Computed values

CoSeS (Pmn21) / PBEsol+DMFT / instantaneous d-shell moment (maximum over sites): 1.504 Bohr magnetons
Co₂TeSeS₂ (Pm, monoclinic), superlattice with a 1 + 1 repeat / PBEsol+DMFT / instantaneous d-shell moment (maximum over sites): 1.416 Bohr magnetons